formula	space group	functional	result
monoclinic CuNb2P	P21/m, #11	DFT (r2SCAN)	interband part of Im ε(ω) at a photon energy of 3 eV 17; interband part of Im ε(ω) at a photon energy of 5 eV 10
rhombohedral Ba2Sn15Sr2	R-3m, #166	DFT (r2SCAN)	interband part of Im ε(ω) at a photon energy of 0.5 eV 114; interband part of Im ε(ω) at a photon energy of 0.75 eV 71; interband part of Im ε(ω) at a photon energy of 1 eV 55; interband part of Im ε(ω) at a photon energy of 1.25 eV 39; interband part of Im ε(ω) at a photon energy of 1.5 eV 33; interband part of Im ε(ω) at a photon energy of 2 eV 29
orthorhombic Cu4Y3Zn4	Immm, #71	DFT (r2SCAN)	interband part of Im ε(ω) at a photon energy of 3 eV 8.4; interband part of Im ε(ω) at a photon energy of 5 eV 5.7
ScNi2RhB	P4/mmm	DFT (r2SCAN)	interband part of Im ε(ω) at a photon energy of 3 eV 15; interband part of Im ε(ω) at a photon energy of 5 eV 8.2
tetragonal Ir2SrTi2	I4/mmm, #139	DFT (r2SCAN)	interband part of Im ε(ω) at a photon energy of 3 eV 11; interband part of Im ε(ω) at a photon energy of 5 eV 14
orthorhombic Nb2Si5W4	Ibam, #72	DFT (r2SCAN)	interband part of Im ε(ω) at a photon energy of 0.5 eV 110; interband part of Im ε(ω) at a photon energy of 0.75 eV 65; interband part of Im ε(ω) at a photon energy of 1 eV 40; interband part of Im ε(ω) at a photon energy of 1.25 eV 27; interband part of Im ε(ω) at a photon energy of 1.5 eV 21; interband part of Im ε(ω) at a photon energy of 2 eV 20
monoclinic Ca3NiZn	C2/m, #12	DFT (r2SCAN)	interband part of Im ε(ω) at a photon energy of 3 eV 5.6; interband part of Im ε(ω) at a photon energy of 5 eV 2.6
hexagonal Ga3Sn2Y3Zn	P-62m, #189	DFT (r2SCAN)	interband part of Im ε(ω) at a photon energy of 3 eV 21; interband part of Im ε(ω) at a photon energy of 5 eV 5.9
cubic HgSc2Tl	Fm-3m, #225	DFT (r2SCAN)	interband part of Im ε(ω) at a photon energy of 0.5 eV 55; interband part of Im ε(ω) at a photon energy of 0.75 eV 28; interband part of Im ε(ω) at a photon energy of 1 eV 32; interband part of Im ε(ω) at a photon energy of 1.25 eV 24; interband part of Im ε(ω) at a photon energy of 1.5 eV 20; interband part of Im ε(ω) at a photon energy of 2 eV 19
Nb4C2SbS	P-6m2	DFT (r2SCAN)	interband part of Im ε(ω) at a photon energy of 3 eV 11; interband part of Im ε(ω) at a photon energy of 5 eV 12
orthorhombic AlPtRh2	Cmmm, #65	DFT (r2SCAN)	interband part of Im ε(ω) at a photon energy of 0.5 eV 70; interband part of Im ε(ω) at a photon energy of 0.75 eV 56; interband part of Im ε(ω) at a photon energy of 1 eV 44; interband part of Im ε(ω) at a photon energy of 1.25 eV 32; interband part of Im ε(ω) at a photon energy of 1.5 eV 26; interband part of Im ε(ω) at a photon energy of 2 eV 19
tetragonal Ag4Ca2Ga3Sn	P-4m2, #115	DFT (r2SCAN)	interband part of Im ε(ω) at a photon energy of 0.5 eV 95; interband part of Im ε(ω) at a photon energy of 0.75 eV 50; interband part of Im ε(ω) at a photon energy of 1 eV 29; interband part of Im ε(ω) at a photon energy of 1.25 eV 28; interband part of Im ε(ω) at a photon energy of 1.5 eV 22; interband part of Im ε(ω) at a photon energy of 2 eV 11
cubic BiHoPd	F-43m, #216	DFT (r2SCAN)	interband part of Im ε(ω) at a photon energy of 0.5 eV 7.1; interband part of Im ε(ω) at a photon energy of 0.75 eV 7.5; interband part of Im ε(ω) at a photon energy of 1 eV 7.6; interband part of Im ε(ω) at a photon energy of 1.25 eV 8.7; interband part of Im ε(ω) at a photon energy of 1.5 eV 13; interband part of Im ε(ω) at a photon energy of 2 eV 17
Zr3PdZn2	P4mm	DFT (r2SCAN)	interband part of Im ε(ω) at a photon energy of 0.5 eV 49; interband part of Im ε(ω) at a photon energy of 0.75 eV 31; interband part of Im ε(ω) at a photon energy of 1 eV 38; interband part of Im ε(ω) at a photon energy of 1.25 eV 32; interband part of Im ε(ω) at a photon energy of 1.5 eV 32; interband part of Im ε(ω) at a photon energy of 2 eV 23
Ca2IrCuGa	Imm2	DFT (r2SCAN)	interband part of Im ε(ω) at a photon energy of 3 eV 9.6; interband part of Im ε(ω) at a photon energy of 5 eV 4.2
tetragonal MgPd15Sb4	P4/mmm, #123	DFT (r2SCAN)	interband part of Im ε(ω) at a photon energy of 0.5 eV 49; interband part of Im ε(ω) at a photon energy of 0.75 eV 50; interband part of Im ε(ω) at a photon energy of 1 eV 36; interband part of Im ε(ω) at a photon energy of 1.25 eV 33; interband part of Im ε(ω) at a photon energy of 1.5 eV 36; interband part of Im ε(ω) at a photon energy of 2 eV 33
BaCa3Cu	Pm-3m	DFT (r2SCAN)	interband part of Im ε(ω) at a photon energy of 0.5 eV 28; interband part of Im ε(ω) at a photon energy of 0.75 eV 40; interband part of Im ε(ω) at a photon energy of 1 eV 32; interband part of Im ε(ω) at a photon energy of 1.25 eV 20; interband part of Im ε(ω) at a photon energy of 1.5 eV 12; interband part of Im ε(ω) at a photon energy of 2 eV 6.3
tetragonal BMnY	P4/nmm, #129	r²SCAN+rVV10	interband part of Im ε(ω) at a photon energy of 0.5 eV 26; interband part of Im ε(ω) at a photon energy of 0.75 eV 26; interband part of Im ε(ω) at a photon energy of 1 eV 25; interband part of Im ε(ω) at a photon energy of 1.25 eV 21; interband part of Im ε(ω) at a photon energy of 1.5 eV 16; interband part of Im ε(ω) at a photon energy of 2 eV 13
orthorhombic CuPt2Y2	Immm, #71	DFT (r2SCAN)	interband part of Im ε(ω) at a photon energy of 0.5 eV 52; interband part of Im ε(ω) at a photon energy of 0.75 eV 42; interband part of Im ε(ω) at a photon energy of 1 eV 35; interband part of Im ε(ω) at a photon energy of 1.25 eV 21; interband part of Im ε(ω) at a photon energy of 1.5 eV 19; interband part of Im ε(ω) at a photon energy of 2 eV 15
Mg3CuSi2	Pnma	DFT (r2SCAN)	interband part of Im ε(ω) at a photon energy of 3 eV 15; interband part of Im ε(ω) at a photon energy of 5 eV 6.2
cubic CrMo3	Fm-3m, #225	DFT (r2SCAN)	interband part of Im ε(ω) at a photon energy of 3 eV 27; interband part of Im ε(ω) at a photon energy of 5 eV 18
orthorhombic C2PZr4	Cmcm, #63	DFT (r2SCAN)	interband part of Im ε(ω) at a photon energy of 3 eV 12; interband part of Im ε(ω) at a photon energy of 5 eV 9.1
monoclinic Ca2Ge2NNi2	C2/m, #12	DFT (r2SCAN)	interband part of Im ε(ω) at a photon energy of 0.5 eV 45; interband part of Im ε(ω) at a photon energy of 0.75 eV 35; interband part of Im ε(ω) at a photon energy of 1 eV 26; interband part of Im ε(ω) at a photon energy of 1.25 eV 17; interband part of Im ε(ω) at a photon energy of 1.5 eV 13; interband part of Im ε(ω) at a photon energy of 2 eV 9.8
Ba3Au4Zn2Al2	P-3m1	DFT (r2SCAN)	interband part of Im ε(ω) at a photon energy of 3 eV 8.0; interband part of Im ε(ω) at a photon energy of 5 eV 5.5